Calculated properties

| Compound | Space group | Theory | Field gradient Vzz (Co) [×10²¹ V/m²] | Field gradient's asymmetry (Co) | Quadrupole coupling size (Co) [MHz] | Highest NQR line (Co) [MHz] | Field gradient Vzz (Pd) [×10²¹ V/m²] | Field gradient's asymmetry (Pd) |
|---|---|---|---|---|---|---|---|---|
| CoNi3Pd | P21/m | r2SCAN | 2.27 | 0.31 | 23.1 | 4.90 | -2.20 | 0.94 |